Sr₂HfTiO₆ (space group No. 38), starting from the Amm2 structure | PBEsol+U | CBM effective mass: 2.72 mₑ
Ba₂ScTaO₆ (space group No. 123) | PBE (remark: doubtful) | CBM effective mass: 0.45 mₑ
Ba₅P₄ (space group No. 62), uniaxial [001] strain of +1.6% | PBEsol (remark: doubtful) | CBM effective mass: 1.50 mₑ
YInAl₂N₄ (space group No. 10) | PBE (remark: doubtful) | CBM effective mass: 0.31 mₑ
SnMgO₂ (space group No. 99) | optB88-vdW | CBM effective mass: 0.52 mₑ
ordered In₀.₅Al₀.₅P (space group No. 115) | WC | CBM effective mass: 0.21 mₑ
BiAlO₃ (space group No. 160), biaxial ε∥ = +0.5%, (0001) plane | PBEsol | CBM effective mass: 0.30 mₑ
W₂Mo₂S₅Se₃, ultrathin sheet | PBEsol | CBM effective mass: 0.47 mₑ
antifluorite Li2Te (space group Fm-3m) | PBE | CBM effective mass: 0.36 mₑ
Y₂ScAlO₆ (space group No. 123) | PBE | CBM effective mass: 0.51 mₑ
BST50 (space group No. 6), biaxial ε∥ = +2.4%, (100) plane | PBE | CBM effective mass: 0.63 mₑ
WMo3Te8 (space group Imm2), +2% biaxial strain in the (010) plane | rev-vdW-DF2 (remark: doubtful) | CBM effective mass: 0.80 mₑ
rubidium hexachlorostannate (space group No. 225), at a pressure of 1 GPa | GLLB-SC | CBM effective mass: 0.51 mₑ
Ta3VO10 (space group Pm) | LAK (remark: doubtful) | CBM effective mass: 1.73 mₑ
MgGeC₂N₄ (space group No. 12) | PBE | CBM effective mass: 0.38 mₑ
K5CsS6 (space group Amm2) | PBEsol | CBM effective mass: 0.53 mₑ